formula, symmetry, system, theory, lowest optical phonon frequency at Γ (imaginary shown as negative) [1/cm]
ZnO, P6_3mc, "+1% biaxial strain in the (11-20) plane, other dimensions held", Tersoff (force field), 31.92